Calculated properties

Task: estimate the PBEsol result for the band of the bend of SiH bonded to two Cl and Ge (the higher in wavenumber of 2 such; one mode per cell) at the reacting site after the step SiH2Cl2(g) → SiHCl2* + H* (at two bonded surface atoms (bare Ge and bare Ge)) on Si(110) with adsorbed H covering the rest of the surface (1.3 nm² surface cell) (remark: the product may have lower forms).
Answer: harmonic wavenumber 733 cm-1